{"compound": "NiCuZnAl", "space_group": "P4mm", "system": "Sn substituting for Al, 1 in 8", "method": "LDA", "remark": "doubtful: it includes the strain energy of another functional's geometry", "energy of substitution [eV]": 1.4}